| Compound | Case | Theory | Remark | Segregation energy relative to the film center (negative = favorable) [eV per Si] |
|---|---|---|---|---|
| unsupported 6-cation-layer Hf0.5Zr0.5O2 (001) slab cleaved from the antipolar Pbca phase | indexed on a 10.0 × 5.2 × 5.1 Å cell, Hf and Zr in alternate planes, bare, doped with 1 Si for Hf per 53 Å² cell, dopants in the outermost cation layer | one-shot HSE06 on r2SCAN+rVV10 orbitals and geometries | the same calculation in r2SCAN+rVV10 missed its lab check | -2.625 |